{"compound": "Cd2HgZn3S6", "space_group": "P3m1", "method": "HSE06@PBE", "calculated minimum direct band gap [eV]": 1.783}
{"compound": "ScInGa2S6", "space_group": "R3", "method": "PBEsol", "enthalpy of formation [eV/atom]": -0.88}